## orthorhombic (Pca2_1) Hf0.5Zr0.5O2(001) ferroelectric capacitor with O-terminated RuO2(100) electrodes at zero bias, 8 cation planes thick, ordered alloy, rutile RuO2 strained to fit the film, abrupt single-domain model, polarization counted from cubic fluorite, with 1/2 O added and 1/2 H added for each outermost cation at its top interface, polarized away from the top interface, planes counted from the interface that the polarization points away from
r²SCAN+rVV10 results
remark: not checked against measurements; the film became distorted at an interface
average cation Bader charge in cation layer 1: 2.65 e
average cation Bader charge in cation layer 2: 2.68 e
average cation Bader charge in cation layer 3: 2.67 e
average cation Bader charge in cation layer 4: 2.67 e
average cation Bader charge in cation layer 5: 2.67 e
average cation Bader charge in cation layer 6: 2.67 e